Calculated properties

formula & symmetry & method & theoretical bandgap energy [eV] \\
\hline
AsSSn & P$\bar{1}$, #2 & GLLB-SC & 1.43 \\